crystal	space group	system	theory	remark	result
tetragonal Cu2AgZn	P4/mmm, tetragonal	-	MACE-MPA-0 (machine-learned potential)	-	formation energy per atom 0.00 eV atom⁻¹
orthorhombic TiV6Ga	Amm2, orthorhombic	-	PET-OMat-S (machine-learned potential)	without LO-TO splitting	highest-frequency Γ mode without LO–TO splitting 289 cm⁻¹
CaNi4S2O6	P-3m1	-	HSE06	doubtful	computed energy band gap 0.30 eV
rhombohedral ZnPtH6	R-3, rhombohedral	-	mBEEF	-	V/N 9.1 A^3/atom
trigonal InGa5As6	P31m, trigonal	-	HSE06	without LO-TO splitting	highest-frequency Γ mode without LO–TO splitting 272 cm⁻¹
Zr2Se	P63/mmc	+1.5% biaxial strain in the (11-20) plane	GFN1-xTB (tight binding)	doubtful: it relaxed to a cell whose proportions differ from the given one's by over 8%; without LO-TO splitting	highest-frequency Γ mode without LO–TO splitting 144 cm⁻¹
monoclinic KLiPdO2	C2/m, monoclinic	-	r²SCAN	-	V/N 15.8 A^3/atom
LaCoSi2	Cmcm	-	PBEsol	-	lowest ω_opt(Γ) (< 0 if imaginary) 109.7 cm⁻¹